According to BEEF-vdW, AsLa2NbO8 in I-4m2 ((100) biaxial strain, ε = +2%) has a volume of 16.7 A^3/atom.

According to hybrid DFT (HSE06), GaMgPt2 in P4/mmm has a volume of 14.9 A^3/atom.